Compound & System & Functional & Remark & Isotropic ⁷³Ge hyperfine coupling a [MHz] & Axial ⁷³Ge hyperfine coupling b (A∥ = a + 2b) [MHz] \\
\hline
alpha-quartz germanium oxide & F-for-O substitution paired with an Y-for-Ge substitution, charge +1, spin 1/2, about C1 symmetry, nucleus: Ge with 4 O at 1.73 to 1.74 Å, 3.6 Å from the atom with the most spin & HSE06 & the isotropic part lacks core polarization & 0.68 & -0.06 \\